Simulation summary

Within HSE06 on r2SCAN geometries, an O atom (bonded to 2 In and 1 Zn; 3.64 Å from the defect) at an O vacancy holding one H (charge +1; as H on metal; the missing O was bonded to 3 In and 1 Ga; nearest metals In at 1.9 Å, In at 2.1 Å, Ga at 2.4 Å, In at 2.4 Å and Ga at 3.3 Å) in InGaZnO4 in the amorphous phase (remark: such values missed their lab check; a learned potential made the glass; includes a lasting rearrangement of the glass) is found to have a ¹⁷O quadrupolar coupling constant C_Q of 4.95 MHz.